DFT results

Crystal; Case; Method; Remark; Result
RuClBr3 → RuBr3 + Cl (gas phase); -; B2GP-PLYP-D3(BJ)//ωB97X-D3(BJ); not checked against measurements; dissociation energy at 0 K 2.82 eV
gas-phase reaction GeF(OH)3 → GeF(OH)2 + OH; -; a collision-limit estimate on r2SCAN-D4//PBE0-D3(BJ); not checked against measurements; "upper bound on log10(k∞/s⁻¹) at 200 °C -27.8; upper bound on log10(k∞/s⁻¹) at 300 °C -19.9; upper bound on log10(k∞/s⁻¹) at 400 °C -14.3"
gaseous TiCl(OH)3⁺; doublet, cation of: chlorotrihydroxotitanium; ωB97X-D3(BJ); -; "min ρ_spin(OH ligand, Hirshfeld) 0.00; highest sum of Hirshfeld atomic spin populations over one hydroxo ligand 0.42"
thiophene adsorbed on TiN(111), with a full layer of O in the places of the next N; associative (non-dissociative) adsorption at 1.08 nm⁻²; r2SCAN+rVV10; an idealized termination; "slab deformation energy 0.01 eV; adsorbate distortion energy 0.00 eV; interaction energy (E_int) of the distorted fragments, adsorbate and surface -0.49 eV; change in nonlocal dispersion energy on adsorption -0.34 eV"